Simulation summary

compound; space group; method; result; observed
NaScTe2; R-3m; r2SCAN meta-GGA; "density 4.64 g/cm³; energy above competing phases -91 meV/atom; cohesive energy 3.82 eV/atom"; -
Cs2O10Ti5; #63; r2SCAN meta-GGA; "density 4.02 g/cm³; energy above competing phases 9 meV/atom; cohesive energy 6.19 eV/atom; states at Fermi level 0.17 per eV per atom"; -
As6OSe2Sn9; #8; r2SCAN meta-GGA; "density 6.19 g/cm³; cohesive energy 3.23 eV/atom; states at Fermi level 0.093 per eV per atom"; -
MoSi2-type Zr2Pd; I4/mmm; r2SCAN meta-GGA; "density 7.99 g/cm³; energy above competing phases -35 meV/atom; cohesive energy 5.65 eV/atom; states at Fermi level 0.61 per eV per atom"; Zr2Pd (amorphous): density 7.97 g/cm³ (melt-spun metallic glass, nominal composition)
Ag3AuRu2(SO4)6; P-1; r2SCAN meta-GGA; "density 4.60 g/cm³; cohesive energy 4.15 eV/atom; states at Fermi level 0.142 per eV per atom"; -
CNbTa; #164; r2SCAN meta-GGA; "density 11.33 g/cm³; energy above competing phases 5 meV/atom; cohesive energy 7.97 eV/atom; states at Fermi level 0.24 per eV per atom"; -
BaZn15S16; Pm; r2SCANh; density 4.12 g/cm³; -
NaSb2Ta7W10; #123; r2SCAN meta-GGA; "density 15.70 g/cm³; energy above competing phases 48 meV/atom; cohesive energy 7.20 eV/atom; states at Fermi level 0.33 per eV per atom"; -